Calculated properties

| compound | space group | case | theory | remark | axial part (A∥ − A_iso)/2 of the niobium-93 hyperfine tensor [MHz] |
|---|---|---|---|---|---|
| monoclinic ZrO2 | P21/c | Mg on Zr's site next to Nb on Zr's site, charge -2, spin 1/2, about C1 symmetry, nucleus: Nb with 7 O at 1.99 to 2.28 Å, part of the defect and with the most spin | PBEsol on HSE06 geometries | transition-metal guests' couplings missed their lab check; the orbital term is left out, and may be large | 84.5 |